First-principles data

Within r2SCAN+rVV10, cubic Hf-Ag compound HfAg$_{3}$ (Pm$\bar{3}$m, No. 221) is found to have a DOS near E$_{F}$ (about ±0.2 eV) of 1.038 states/eV per atom, an average v$_{F}$ of 3.643 10⁵ m/s, a G$_{VRH}$ of 27.34 GPa, an aggregate Young's modulus Y (VRH) of 76.32 GPa, a C11 of 138.5 GPa and a C12 of 113.5 GPa.
Within RPBE+SOC, orthorhombic Li-Ag compound LiAg$_{3}$ (Cmmm, No. 65) is found to have a DOS near E$_{F}$ (about ±0.2 eV) of 0.303 states/eV per atom and an average v$_{F}$ of 10.68 10⁵ m/s.